## PtPd5 (C2/m, #12)
DFT-r2SCAN results
platinum electric field gradient (Vzz): 1.00 ×10²¹ V/m²
EFG asymmetry parameter η at the Pt site: 0.17

## PtRuY2 (P4/mmm, #123)
DFT-r2SCAN results
platinum electric field gradient (Vzz): 15.1 ×10²¹ V/m²
EFG asymmetry parameter η at the Pt site: 0.00

## Ga2ZnAu2 (P6_3/mmc, #194)
DFT-r2SCAN results
gold electric field gradient (Vzz): -23.6 ×10²¹ V/m²
EFG asymmetry parameter η at the Au site: 0.00
Au quadrupolar coupling constant CQ (absolute value): 313 MHz
highest ν_NQR(Au): 156 MHz

## AgBa2 (C2/m, #12)
DFT-r2SCAN results
silver electric field gradient (Vzz): -3.80 ×10²¹ V/m²
EFG asymmetry parameter η at the Ag site: 0.30

## PtV3Zr2 (P6_3/mmc, #194)
DFT-r2SCAN results
platinum electric field gradient (Vzz): -14.6 ×10²¹ V/m²
EFG asymmetry parameter η at the Pt site: 0.01

## IrSc2 (Fd-3m, #227)
DFT-r2SCAN results
iridium electric field gradient (Vzz): 1.46 ×10²¹ V/m²
EFG asymmetry parameter η at the Ir site: 0.00
Ir quadrupolar coupling constant CQ (absolute value): 28.9 MHz
highest ν_NQR(Ir): 14.4 MHz

## GaPtFe2 (P4/mmm, #123)
DFT-r2SCAN results
platinum electric field gradient (Vzz): -18.0 ×10²¹ V/m²
EFG asymmetry parameter η at the Pt site: 0.00

## Cu8Au2Si (C2/m)
DFT-r2SCAN results
gold electric field gradient (Vzz): 2.93 ×10²¹ V/m²
EFG asymmetry parameter η at the Au site: 0.99
Au quadrupolar coupling constant CQ (absolute value): 38.8 MHz
highest ν_NQR(Au): 22.3 MHz